First-principles data

r2SCAN gives a sheet of H4MgCdO4 an electron affinity (EA) of 1.21 eV.